An O atom (bonded to 2 In and 1 Zn; 3.11 Å from the defect) at an O vacancy holding one H (charge +1; as H on metal; the missing O was bonded to 2 In and 1 Zn; nearest metals Zn at 1.9 Å, In at 2.1 Å, In at 2.3 Å, Ga at 3.2 Å and Ga at 3.3 Å) in amorphous InGaZnO4 generated with a cooling rate of 270 K/ps was studied in r2SCAN (remark: not checked against measurements; a learned potential made the glass; without the cell's charged background, about 0.2 eV higher per unit of positive charge; with the core hole its sign may differ), where its O 1s binding energy shift in the initial-state approximation, relative to the O mean in the pristine film equals -0.32 eV and its initial-state ΔBE(O 1s) vs. the same atom without the defect equals 0.18 eV.